DFT results

When a (110)-oriented Ir<sub>2</sub>MnHf<sub>3</sub> surface (P4/mmm) (slab thickness = 6.9 Å) is calculated with HSE03, the computed band gap E<sub>g</sub> is 0.00 eV. When the point defect Mn<sub>Se</sub> in trigonal Se (P3<sub>1</sub>21) (Mn doping level: 5.56%) is calculated with PBEsol+DMFT, the largest lasting magnetic moment of any d shell in the paramagnetic regime is 3.766 μ_B and the maximum equal-time d-shell moment is 3.937 μ_B.